crystal & space group & theory & result \\
\hline
triclinic C₂₄H₁₉NO₅S & No. 1 & r²SCAN+rVV10 & electron density of states mass 7.5 m_e; effective density of conduction states at 300 K 5.2e+20 per cm³; distance to the next conduction band 0.09 eV; hole mass 13 m_e; hole density of states mass 10 m_e; effective density of valence states at 300 K 8.2e+20 per cm³ \\
EuBS3O12 & C2/c & r²SCAN & electron density of states mass 8.9 m_e; effective density of conduction states at 300 K 6.7e+20 per cm³; distance to the next conduction band of its spin 0.00 eV; distance to the conduction bottom of the other spin 3.97 eV; hole mass 35 m_e; hole density of states mass 10 m_e \\
trigonal RhSrTeO₆ & No. 149 & r²SCAN & electron density of states mass 8.4 m_e; effective density of conduction states at 300 K 6.1e+20 per cm³; distance to the next conduction band of its spin 2.18 eV; distance to the conduction bottom of the other spin 1.98 eV; hole mass 3.1 m_e; hole density of states mass 1.9 m_e \\
Pb2CdUO6 & P21/c & r²SCAN & electron density of states mass 24 m_e; effective density of conduction states at 300 K 2.9e+21 per cm³; distance to the next conduction band 0.00 eV; hole mass 1.4 m_e; hole density of states mass 2.9 m_e; effective density of valence states at 300 K 1.2e+20 per cm³ \\
monoclinic V₅Pb₂O₁₂ & No. 13 & r²SCAN+U & electron density of states mass 9.6 m_e; effective density of conduction states at 300 K 7.5e+20 per cm³; distance to the next conduction band of its spin 0.00 eV; hole mass 8.0 m_e; hole density of states mass 5.6 m_e; effective density of valence states at 300 K 3.3e+20 per cm³ \\
monoclinic NpLa₂Rb₃Te₆ & No. 12 & r²SCAN+rVV10 & electron density of states mass 1.0 m_e; effective density of conduction states at 300 K 2.5e+19 per cm³; distance to the next conduction band of its spin 0.09 eV; distance to the conduction bottom of the other spin 0.13 eV; hole mass 1.6 m_e; hole density of states mass 0.92 m_e \\
orthorhombic TaSm₃O₇ & No. 63 & r²SCAN & electron density of states mass 5.9 m_e; effective density of conduction states at 300 K 3.6e+20 per cm³; distance to the next conduction band 0.01 eV; hole mass 1.8 m_e; hole density of states mass 2.2 m_e; effective density of valence states at 300 K 8.4e+19 per cm³ \\
Rb3Y3NpSe8 & R-3m & r²SCAN+rVV10 & electron density of states mass 6.1 m_e; effective density of conduction states at 300 K 3.8e+20 per cm³; distance to the next conduction band of its spin 0.05 eV; hole mass 5.6 m_e; hole density of states mass 4.5 m_e; effective density of valence states at 300 K 2.4e+20 per cm³ \\